Simulation summary

Task: estimate the r²SCAN result for a (010)-oriented surface of SrAu2SnSe4 (I222) (11.8 Å film).
Answer: EA 4.08 eV

Q: What does HSE06 give for a (100)-oriented surface of Pb4SnS5 (I4/m) (13.9 Å film)?
A: The EA is 3.77 eV.

Task: estimate the MS0 result for a (100)-oriented film of TaAsO5 (about 10 Å thick (on the ordered crystal's own axes)).
Answer: EA 5.35 eV

Q: What does r²SCAN give for a (010)-oriented surface of ordered Ga2Se1.5Te1.5 (Cm) (4.0 Å film)?
A: The EA is 3.82 eV.

Task: estimate the r²SCAN result for a (100)-oriented surface of ordered In0.4Al0.6P (C2) (4.4 Å film).
Answer: EA 3.96 eV

Q: What does LDA give for a (11-20)-oriented surface of ordered SnS0.2Te0.8 (R-3m) (6.6 Å film)?
A: The EA is 4.39 eV.

Q: What does HSE06 give for a (010)-oriented surface of Sn2BiSbSe5 (Cm) (11.7 Å film)?
A: The EA is 3.61 eV.

Q: What does PBEsol give for a (10-10)-oriented surface of MgCd2Se3 (P-3m1) (10.3 Å film)?
A: The EA is 4.58 eV.

Q: What does LDA give for a (110)-oriented film of RbScO2 (about 10 Å thick (on the ordered crystal's own axes))?
A: The EA is 1.90 eV.

Q: What does r²SCAN give for a nanosheet of ScSbSe3?
A: The EA is 4.60 eV.

Task: estimate the r²SCAN result for a (100)-oriented film of SrTiN2 (about 10 Å thick, with Hf for the outermost Ti).
Answer: EA 1.69 eV

Task: estimate the HISS result for the (110) surface of In3NP2 (Cmc21) (11.5 Å film).
Answer: EA 4.06 eV

Task: estimate the HSE06 result for a (100)-oriented surface of Cd3Zn3S4Se2 (C2) (6.0 Å film).
Answer: EA 3.54 eV

Task: estimate the HSE06 result for a (001)-oriented film of CaCrO3 (about 8 Å thick, with Se for the outermost O) (remark: doubtful).
Answer: EA 5.45 eV

Q: What does PBEsol give for the (11-20) surface of CaRu2O6 (P-31m) (10.4 Å film)?
A: The EA is 5.05 eV.

Task: estimate the PBEsol result for a (010)-oriented surface of Ga3Al2As4Sb (Cm) (6.1 Å film).
Answer: EA 4.97 eV

Q: What does PBE0@PBE give for the (11-20) surface of NaInSe2 (R-3m) (6.0 Å film)?
A: The EA is 3.18 eV.

Q: What does HSE06 give for a (100)-oriented surface of K2MgGeSe4 (I-42m) (11.9 Å film)?
A: The EA is 3.24 eV.

Q: What does r²SCAN+D4 give for a (010)-oriented surface of bismuth oxide (Pbcn) (5.2 Å film)?
A: The EA is 1.84 eV.

Q: What does r²SCAN give for a (100)-oriented surface of AlTiTaO6 (P42nm) (9.2 Å film)?
A: The EA is 5.28 eV.

Task: estimate the r²SCAN+D4+SOC result for a (110)-oriented surface of Rb2LiAlH6 (Fm-3m) (11.3 Å film).
Answer: EA 1.69 eV

Task: estimate the r²SCAN result for the (10-10) surface of SrSiV2O8 (P-3) (9.2 Å film).
Answer: EA 5.54 eV

Task: estimate the HSEsol result for a (100)-oriented surface of MgPb2Sn2Se5 (Imm2) (8.3 Å film).
Answer: EA 3.33 eV

Task: estimate the LDA result for a (100)-oriented surface of Be2SnSiP4 (I-4) (10.5 Å film).
Answer: EA 4.92 eV

Task: estimate the LDA result for a nanosheet of AuHS (Aem2) (2 layers).
Answer: EA 3.06 eV

Q: What does HSE06 give for a (010)-oriented surface of ordered GaP0.2Sb0.8 (Imm2) (10.6 Å film)?
A: The EA is 3.80 eV.

Task: estimate the r²SCAN+rVV10 result for a (11-20)-oriented surface of ordered In1.5Al0.5O3 (P-6m2) (6.8 Å film).
Answer: EA 4.63 eV

Task: estimate the HISS result for a (111)-oriented surface of Cs2MnBr6 (Fm-3m) (12.2 Å film).
Answer: EA 5.63 eV

Task: estimate the r²SCAN result for the (010) surface of ZrO2 (C2/m) (10.4 Å film).
Answer: EA 2.09 eV
In the lab, ZrO2 (phase not stated) shows an electron affinity of 2.4 eV.

Q: What does HSE06 give for a (110)-oriented film of Ba2AuSb (about 12 Å thick (on the ordered crystal's own axes), with As for the outermost Sb)?
A: The EA is 2.20 eV.

Task: estimate the r²SCAN result for a (100)-oriented surface of LiFeCl4 (I-4) (5.6 Å film).
Answer: EA 5.86 eV

Q: What does PBEsol give for a (110)-oriented film of lead hexafluorozirconate (about 9 Å thick, with Br for the outermost F)?
A: The EA is 3.72 eV.